DFT results

## Rb2Ag2ThO4 (space group C2/m)
r2SCAN+D3(BJ) results
enthalpy of formation: -1.89 eV atom⁻¹